DFT results

Within r2SCAN on r2SCAN+rVV10 geometries, a surface Ir atom (bonded to 9 Ir, and to N of the adsorbate; 0.1 Å above the adsorbate-free surface's top heavy atom; one of 2 alike) beside intact adsorbed benzotriazole on clean Ir(111) (at a coverage of 0.98/nm²) is found to have a Bader charge of Ir (ground state) of 0.11 e and a Bader charge of Ir (with the core hole, counting its charge) of -0.05 e.